Simulation summary

Be13C5N2 [#123]
functional: r2SCANh
computed smallest direct gap: 2.52 eV
ρ: 2.36 g/cm³
energy relative to the most stable decomposition products: 39 meV atom⁻¹

OsIr2 [Cmcm], (001) surface
functional: r²SCAN
N adsorption energy (r2SCAN): -0.63 eV
O adsorption energy (r2SCAN): 0.39 eV
r2SCAN-calculated ΔΔE_ads(N − O): -1.02 eV

NbNF [#74]
functional: r²SCAN
ρ: 5.03 g/cm³
energy relative to the most stable decomposition products: 314 meV atom⁻¹
cohesion energy: 5.81 eV atom⁻¹
density of states at the Fermi level: 0.16 per eV per atom

2H-TaS2 [P63/mmc]
functional: r2SCAN+rVV10
remark: the magnetic order is undecided
maximum magnetic moment on an individual atom: 0.30 μB
magnetization: 0.14 T
unsigned degree of spin polarisation at E_F: 52 %
energetic preference for ferromagnetism over the lowest-lying alternative ordering: 3 meV per magnetic atom